Calculated properties

ωB97X-D3(BJ) gives gaseous [GaI3]2 (name: gallium triiodide dimer) a Ga-Ga distance of 3.425 Å and a shortest Ga-I distance of 2.454 Å.